Simulation summary

compound; system; functional; remark; initial-state ΔBE(Ga 2p) vs. defect-free crystal (single atom at r = 4.3 Å from defect center) [eV]
monoclinic gallium(III) oxide; S(O) defect, charge +2, on the O site with 3 Ga at 1.84 to 1.94 Å; r2SCAN; such values missed their lab check, which had only other elements; 1.09